DFT results

HSEsol gives the Be-Be pair (Be$_\text{B}$–Be$_\text{B}$) in zincblende BN (in its lowest form at each charge) (remark: the pair may not be bound; not checked against measurements) a lowest principal value of the elastic dipole tensor for q = -2, E$_F$ = E$_{VBM}$ (positive = expansive) of 13.3 eV, an elastic dipole tensor, middle principal component, q = -2, E$_F$ at VBM, positive if the defect expands the lattice of 14.7 eV and a highest principal component of the elastic dipole tensor, P$_{max}$ (charge state -2, Fermi level at the valence band maximum, positive for expansion of the host) of 15.6 eV.

HSE06 predicts that the Sn-W pair (Sn$_\text{Hf}$–W$_\text{Hf}$) in monoclinic HfO$_2$ (No. 14) (in its lowest form at each charge) (remark: the supercell may bias an open shell's anisotropy; not checked against measurements) has a lowest principal value of the force dipole tensor at defect charge q = 0 (positive when it dilates the crystal) of -6.8 eV, a middle principal value of the elastic dipole tensor P$_{ij}$ at q = 0 (positive = expands the crystal) of -3.4 eV and a maximum eigenvalue of the elastic dipole tensor P$_{ij}$ for q = 0 (positive = expansive) of -2.6 eV.